First-principles data

Crystal & Case & Method & Remark & Result \\
\hline
the reaction N2H4* → 2 NH2* on Ru(0001) precovered with 5.9 Cl per nm² & 1.02 nm² cell & harmonic transition-state theory on rev-vdW-DF2 & this method missed its lab check on clean surfaces' barriers & log10 of the forward rate coefficient in s⁻¹ at 200 °C 8.9; log10 of the forward rate coefficient in s⁻¹ at 300 °C 9.7; log10 of the forward rate coefficient in s⁻¹ at 400 °C 10.2; log10 of the reverse rate coefficient in s⁻¹ per surface site at 300 °C, for unit coverages of the reacting species -0.5 \\
the reaction Rh(MeCp)(chd)* → Rh(MeCp)* + chd* on Rh(111) precovered with 10.2 H per nm² & 1.57 nm² cell, chd: 1,3-cyclohexadiene & harmonic transition-state theory on RPBE//rev-vdW-DF2 & the saddle is mainly another motion than the bond's breaking; may be too fast, as any rise to the separated fragments isn't counted; the reactant is unbound in this method, so this means little & log10 of the forward rate coefficient in s⁻¹ at 200 °C -3.0; log10 of the forward rate coefficient in s⁻¹ at 300 °C -0.3; log10 of the forward rate coefficient in s⁻¹ at 400 °C 1.6 \\